Simulation summary

ordered Mg0.5Hg0.5S0.25Te0.75 in No. 160, on the lattice of Cd2Hg2STe3 / HSE06 / calculated electronic band gap 0.17 eV
Sr2AgCuS2F2 in P-4m2 / PET-MAD-S 1.6 (machine-learned potential) (remark: without LO-TO splitting) / highest Γ-point phonon frequency 320 cm⁻¹
SrV3O8 in P21/m / PBEsol / magnetization M 0.08 Bohr magnetons per atom
RhNb3 in No. 63 / HSE06 / E_f -0.30 eV atom⁻¹
Zr2NaCl6 in No. 162 / r2SCAN / volume per atom 24.8 Å3/atom
ScIrRh2 in P4/mmm / LAK / near-Fermi-level density of states (DOS, window half-width ≈ 0.2 eV) 0.888 states/eV per atom / average vF 4.147 10⁵ m/s
PtCo4Nb in No. 216, +3% biaxial strain in the (001) plane, other dimensions held / r2SCAN / near-Fermi-level density of states (DOS, window half-width ≈ 0.2 eV) 0.955 states/eV per atom / spin polarization ratio near the Fermi energy -66.52 % / largest atomic spin magnetic moment 1.965 Bohr magnetons
CrNa3O4 in No. 121 / RPA@r2SCAN / E_f -1.94 eV atom⁻¹
Al2Cu2AgRh3 in No. 47 / HSE06 / θD^el 410.9 K
CdPbS2 in No. 156, at 2 GPa / r2SCAN (remark: doubtful) / harmonic average of the effective mass of holes over crystal directions 0.661 m_0
BaNa2SiSe4 in No. 121 / HSE06 / calculated Eg (direct) 3.224 eV
C18H10Se2 in No. 14 / r2SCAN+D4 / calculated electronic band gap 2.35 eV